1. Lu2InGaO6 (P-3m1), on the lattice of Sc2InGaO6: mBJ mh* (harmonic average over directions) 1.624 m₀
2. Sn2HfGeN4 (Cm), +2.25% uniaxial strain along [100]: GGA-PBE maximum distance from Hf to its first-shell neighbors 2.094 Å, average lateral strain -0.473 %
3. TiSe₂ (titanium(IV) selenide), nanosheet: r²SCAN DOS within ~0.2 eV of EF 0.244 states/eV per atom
4. InGa₄As₅ (R3m), +0.8% axial strain in the [11̄00] direction: GGA-PBE strain energy 0.395 meV/atom, uniaxial stress (tension positive) 0.717 GPa